Within GGA-PBEsol, MgAgCu2 (space group P4/mmm, #123) is found to have a Debye characteristic temperature from elastic data of 319.7 K.